DFT results

We ran r²SCAN+rVV10 on amorphous 34.5SiO2–14.9Ga2O3–28.7ZnO–21.8WO3 (mol%) (remark: a learned potential made the glass) and found that its mean Born charge (Ga) is 2.99 e, its mean Born charge (O) is -1.79 e, its mean Born charge (Si) is 3.34 e, its mean Born charge (W) is 4.89 e and its mean Born charge (Zn) is 2.17 e.